DFT results

AM05 predicts that a Ca2Ta2O7(110) slab (C2/m) (slab thickness = 16.3 Å) (remark: doubtful: it includes the strain energy of another functional's geometry) has a specific surface energy of 0.77 J m-2.

DFT-PBEsol predicts that Cu2Rh2Al7 (C2/m) has an enthalpy of formation of -0.50 eV per atom.